DFT results

crystal, system, functional, remark, "std. dev. of formation energy over sites, q = -1 [eV]"
F at an interstitial site in amorphous Ga-Zn oxide (Ga:Zn = 1:2 at. ratio), "E_F − E_CBM = 0, Δμ = 0 with respect to ½F2", r2SCAN, a learned potential made the glass; not checked against measurements, 0.26